First-principles data

| Compound | Space group | Case | Functional | Result |
|---|---|---|---|---|
| Ni₄In₃Sn₃ | P2/m | 1 + 1 superlattice | PET-OMat-S (machine-learned potential) | Voigt–Reuss–Hill shear modulus 31.42 GPa; VRH-averaged elastic modulus E 84.51 GPa; νH 0.345; longitudinal wave speed cL in a polycrystal 3.973 km/s; transverse wave speed cT in a polycrystalline solid 1.932 km/s; Debye temperature from elastic wave velocities 244.6 K |
| Sr₄AgAuO₄F₂ | C2/m | - | PBEsol | Voigt–Reuss–Hill shear modulus 13.51 GPa; VRH-averaged elastic modulus E 37.63 GPa; highest zone-center phonon frequency of the computed cell 596.0 cm^-1; νH 0.393; longitudinal wave speed cL in a polycrystal 3.708 km/s; transverse wave speed cT in a polycrystalline solid 1.559 km/s |
| TaZrInGa | P4mm | - | PET-OMAD-S (machine-learned potential) | Voigt–Reuss–Hill shear modulus 36.39 GPa; VRH-averaged elastic modulus E 99.56 GPa; C11 213.4 GPa; C12 68.18 GPa; C13 96.73 GPa; C33 179.6 GPa |
| BaSrPb4 | P2/m | 1 + 1 superlattice | PBEsol | Voigt–Reuss–Hill shear modulus 16.25 GPa; VRH-averaged elastic modulus E 42.03 GPa; νH 0.293; longitudinal wave speed cL in a polycrystal 2.587 km/s; transverse wave speed cT in a polycrystalline solid 1.399 km/s; Debye temperature from elastic wave velocities 141.9 K |
| LaRh₂Si₂O | I4/mmm | - | SevenNet-l3i5 (machine-learned potential) | Voigt–Reuss–Hill shear modulus 26.01 GPa; VRH-averaged elastic modulus E 73.90 GPa; C11 184.6 GPa; C12 126.5 GPa; C13 143.0 GPa; C33 215.9 GPa |
| MoPdPt | Cmmm | 1 + 1 superlattice | EAM (force field) | Voigt–Reuss–Hill shear modulus 35.13 GPa; VRH-averaged elastic modulus E 98.84 GPa; νH 0.407; longitudinal wave speed cL in a polycrystal 3.954 km/s; transverse wave speed cT in a polycrystalline solid 1.568 km/s; Debye temperature from elastic wave velocities 212.6 K |
| ordered Hf₀.₅Zr₀.₅Ge | P2₁/m | 4 + 4 superlattice | SevenNet-l3i5 (machine-learned potential) | Voigt–Reuss–Hill shear modulus 43.68 GPa; VRH-averaged elastic modulus E 117.5 GPa; νH 0.345; longitudinal wave speed cL in a polycrystal 4.487 km/s; transverse wave speed cT in a polycrystalline solid 2.182 km/s; Debye temperature from elastic wave velocities 274.6 K |
| VFePt₂ | P4/mmm | - | PET-OMat-S (machine-learned potential) | Voigt–Reuss–Hill shear modulus 106.0 GPa; VRH-averaged elastic modulus E 250.6 GPa; C11 212.9 GPa; C12 89.00 GPa; C13 78.90 GPa; C33 266.0 GPa |